Simulation summary

| compound | system | functional | remark | result |
|---|---|---|---|---|
| Si(110), with one H on each top Si atom | etch step (*Si)(*SiH)2SiH + HF(g) + H2O(g) → (*Si)(*SiH)2SiF + H2(g) + H2O(g) (HF replacing H, with H2O as the proton's relay), 1.25 nm² cell | RPBE//r2SCAN+rVV10 | r2SCAN+rVV10 missed its lab check on barriers | E_a (from the adsorbed state) 1.48 eV; transition-state energy relative to the separated reactants 1.22 eV; ΔE‡_rev (adsorbed products → TS) 2.08 eV |
| amorphous Si3N4 with NH2 and NH surface densities of 4.3 and 4.3 nm⁻² | etch step (*N)2(*NH)Si(NH2) + HF(g) → (*N)2(*NH)SiF + NH3(g) (HF replacing NH2), at the Si that starts bonded to N at 1.71, N at 1.71, N at 1.81 and N at 1.85 Å, whose 1.71 Å bond breaks, 1.16 nm² cell | RPBE//r2SCAN+rVV10 | r2SCAN+rVV10 missed its lab check on barriers; its edge-sharing tetrahedra may be unusually reactive; one patch of a glass that a learned potential made; one site of one small amorphous model; other bonds change too; the surface is metastable, as it has a lower form | activation barrier (from an intermediate) 0.63 eV; transition-state energy relative to the separated reactants 0.51 eV; ΔE‡_rev (from an intermediate) 2.12 eV; max(E_later − E_earlier) over all pairs of states on the reaction pathway, desorption included 0.95 eV |
| bare Si0.5Ge0.5(100) in the p(2×2) buckled-dimer reconstruction | reaction SiCl4 → SiCl3* + Cl*, 1.22 nm² cell | HSE06-D3(BJ)//r2SCAN+rVV10 | r2SCAN+rVV10 missed its lab check on barriers; a lower path may exist; one random arrangement of the alloy; the saddle covers only part of the step | activation barrier relative to the adsorbed state 0.44 eV; transition-state energy relative to the separated reactants -0.22 eV |
| α-cristobalite SiO2(101) with 4.9 single silanols per nm² | reaction O-MoOCl3* + H2S → O-MoOCl2(SH)* + HCl (co-reactant's ligand exchange; following O-H* + MoOCl4 → O-MoOCl3* + HCl; the grafted Mo is bonded to one O of the surface), 1.63 nm² cell | ωB97M-V//r2SCAN+rVV10 with a CCSD(T) cluster correction | r2SCAN+rVV10 missed its lab check on barriers | E_a from the adsorbed state 0.71 eV; ΔE‡_rev (adsorbed products) 0.24 eV |
| bare α-Al2O3(0001) | reaction HfCl4 → HfCl3* + Cl* (dissociative adsorption), 1.37 nm² cell | r2SCAN+rVV10 | this method missed its lab check on barriers | E_a from the adsorbed state 0.34 eV; transition-state energy relative to the separated reactants -4.03 eV; activation energy for the back reaction 0.10 eV |
| hydrogen-passivated germanium (001) surface with 2×1 periodicity | reaction H* + H* → H2(g) (recombinative desorption) at neighbouring atoms of two dimers in one row (Ge-H and Ge-H), 2.56 nm² cell | RPBE//r2SCAN+rVV10 | r2SCAN+rVV10 missed its lab check on barriers | barrier height 1.40 eV; ΔE‡_rev (adsorbed products) 0.10 eV |
| HfO2(-111) (monoclinic phase, bare surface) | etch step *Hf + *OH + HCl(g) → *Hf-Cl + H2O(g) (HCl turning OH into H2O; once the site has reacted with 1 HCl), 1.31 nm² cell | rev-vdW-DF2//r2SCAN+rVV10 | not checked against measurements; a barrierless path may exist | E_a from the adsorbed state 0.12 eV; transition-state energy relative to the separated reactants -0.33 eV; barrier for the reverse step, starting from the adsorbed products 0.40 eV |